| crystal | symmetry | functional | formation enthalpy [eV/atom] |
|---|---|---|---|
| Sr2ScSbO6 | R-3, No. 148 | r2SCAN+D3(BJ)-ATM | -3.02 |
| ordered ZrSi1.75Ge0.25 | Cm, No. 8 | DFT (r2SCAN) | -0.65 |
| Pb2TeCl2 | R-3m, No. 166 | rVV10 | -0.93 |
| La2InSi2 | Immm, No. 71 | r2SCAN+rVV10 | -0.73 |